{"compound": "BaSi6N8", "space_group": "Imm2", "system": "+3.6% shear strain between [001] and [010]", "method": "r2SCAN", "directionally averaged hole effective mass (harmonic mean) [mₑ]": 1.698, "strain energy [meV per atom]": 4.072, "shear stress [GPa]": 3.045}